DFT results

formula & space group & method & remark & lowest zone-center optical phonon frequency (negative if imaginary) [cm-1] \\
\hline
Pb4CdS5 & Immm & PET-MAD-S 1.6 (machine-learned potential) & - & -46.37 \\
YGeS & P4/nmm & PET-OMAD-S (machine-learned potential) & - & 62.37 \\
BaSbAsO6 & P312 & PBEsol & - & 93.09 \\
YScIr & P$\bar{6}$2m & PBEsol & - & 55.07 \\
Sc$_3$Hf$_2$N$_4$ & C2/m & PBEsol & - & 131.7 \\
ordered MoSe$_{1.6}$Te$_{0.4}$ & Cm & PET-MAD-S 1.6+D3(BJ) (machine-learned potential) & - & 45.82 \\
CaTcF$_6$ & Fm$\bar{3}$m & PBEsol & - & 26.20 \\
Ru$_2$Rh$_3$Pt$_4$ & C2/m & PET-MAD-S 1.6 (machine-learned potential) & - & 105.5 \\
YZr$_2$N$_3$ & P$\bar{3}$m1 & PET-MAD-S 1.6 (machine-learned potential) & - & 145.3 \\
CaPtAl & P$\bar{6}$2m & PET-OMat-S (machine-learned potential) & - & 68.17 \\
Ti$_4$GeC$_2$Bi & P$\bar{6}$m2 & PBEsol & - & 61.90 \\
Ag$_8$Sn$_3$ & C2/m & PET-MAD-S 1.6 (machine-learned potential) & - & 38.88 \\
KMnCl3 & P4/mbm & PBEsol & not the ground state & 35.90 \\
LaCuRhGe2 & I-4m2 & PET-OMAD-S (machine-learned potential) & - & 65.67 \\
ordered In$_{0.5}$Ga$_{0.5}$P$_{0.25}$Sb$_{0.75}$ & P3m1 & PBEsol & - & 29.06 \\
La8Al2Ge & C2/m & PBEsol & - & 30.46 \\